Calculated properties

Crystal	Case	Method	Remark	Result
gaseous SeCl(SMe)	name: chloro(methanethiolato)selenium	CCSD(T)//ωB97X-D3(BJ)	not checked against measurements	vertical ionization energy 9.06 eV; adiabatic ionization energy 8.64 eV; vertical electron affinity 0.35 eV; adiabatic electron affinity 1.63 eV
gaseous HfCl(NMe2)3	name: chlorotris(dimethylamido)hafnium	PBE0-D3(BJ)//ωB97X-D3(BJ)	not checked against measurements	vertical ionization energy 7.82 eV; adiabatic ionization energy 7.25 eV